Computed values

When Rb₂PdF₃Cl in Amm2 is calculated with r²SCAN, the total (electronic + ionic) dielectric constant is 5.

We ran GGA-PBEsol on Sr2Zn2OSe2F2 in I4/mmm and found that its total (electronic + ionic) dielectric constant is 27.

When YBiV2O8 in I-4m2 is calculated with GGA-PBEsol, the total (electronic + ionic) dielectric constant is 20.

We ran GGA-PBEsol on silver sodium bismuth bromide (AgNa₂BiBr₆) in R3 and found that its total (electronic + ionic) dielectric constant is 12.

We ran GGA-PBEsol on B₂Se₃ in Cmc2₁ and found that its total (electronic + ionic) dielectric constant is 10.

We ran r²SCAN on post-perovskite CaSnO₃ (ε_[100] = -1%, uniaxial) and found that its total (electronic + ionic) dielectric constant is 12. Experimentally, unstrained CaSnO3 (Pnma) has a static permittivity of 14 (ceramic).

When ordered Cs₀.₅Rb₀.₅GaO₂ in I4̄ is calculated with r²SCAN, the total (electronic + ionic) dielectric constant is 10.

We ran GGA-PBEsol on Cs₂SCl₄IBr in I4mm and found that its total (electronic + ionic) dielectric constant is 9.

When sodium barium silver bromide (NaBa₂AgBr₆) in R3 is calculated with GGA-PBEsol, the total (electronic + ionic) dielectric constant is 8.

We ran GGA-PBEsol on 2H-GaP (remark: doubtful) and found that its total (electronic + ionic) dielectric constant is 12. As measured, GaP (zincblende, F-43m) has a static permittivity of 11.1 (298 K).

We ran GGA-PBEsol on strontium ruthenium hydride (Sr₂RuH₆) in Fm3̄m (biaxially strained by +2% in the (001) plane) and found that its total (electronic + ionic) dielectric constant is 11.

When rock-salt CaO in Fm3̄m (biaxially strained by +1.6% in the (111) plane) is calculated with DFT-LDA, the total (electronic + ionic) dielectric constant is 16. In the lab, unstrained CaO (Fm-3m) shows a static permittivity of 11.8 (ceramic, at 1 MHz).

We ran GGA-PBEsol on Ba4SbICl4 in Cm and found that its total (electronic + ionic) dielectric constant is 10.

When Li3MoO3F3 in R3 (-2% biaxial strain in the (0001) plane) is calculated with GGA-PBEsol, the total (electronic + ionic) dielectric constant is 10.

We ran r²SCAN on cesium scandium cadmium bromide (CsScCdBr₆) in P312 and found that its total (electronic + ionic) dielectric constant is 7.

We ran r²SCAN on hafnium tin oxide (HfSn₂O₆) in Cm and found that its total (electronic + ionic) dielectric constant is 12.

When ordered LaAlSe₁.₅S₀.₅ in Pm is calculated with GGA-PBEsol (remark: doubtful), the total (electronic + ionic) dielectric constant is 33.

When ordered Mg₀.₄Cd₀.₆Te in I4̄m2 is calculated with r²SCAN, the total (electronic + ionic) dielectric constant is 9.

When RbBe2F5 in C2 (+1.5% shear strain between [010] and [100]) is calculated with GGA-PBEsol, the total (electronic + ionic) dielectric constant is 5.

We ran GGA-PBEsol on InGa₃Al₂P₄As₂ in Cm (remark: doubtful) and found that its total (electronic + ionic) dielectric constant is 13.

We ran r2SCAN+D4 on Ca₂PF in Pmmn and found that its total (electronic + ionic) dielectric constant is 13.

We ran r²SCAN on ordered Al₀.₈Ga₀.₂N in Immm (biaxially strained by -1.2% in the (001) plane) and found that its total (electronic + ionic) dielectric constant is 20.

We ran GGA-PBEsol on MgCd2S3 in P-3m1 (+3% biaxial strain in the (0001) plane) and found that its total (electronic + ionic) dielectric constant is 30.

When ordered Mg₀.₂Zn₀.₈Se₀.₂Te₀.₈ in Imm2 (ε_[001] = -2.4%, uniaxial) is calculated with GGA-PBEsol (remark: doubtful), the total (electronic + ionic) dielectric constant is 11.